Simulation summary

crystal & space group & method & electron effective mass [m_0] \\
\hline
La2CF2 & P-3m1 & DFT (r2SCAN) & 0.71 \\